DFT results

S3 Sb1 Tl3 in R3m, no. 160 | r²SCAN+rVV10 | density ρ 7.06 g/cc | energy relative to the most stable decomposition products 55 meV atom⁻¹ | crystal binding energy relative to isolated atoms 3.10 eV per atom
Au1 Ge1 Sr1 in P6<sub>3</sub>/mmc, no. 194 | DFT-r2SCAN | E<sub>form</sub> -0.7 eV per atom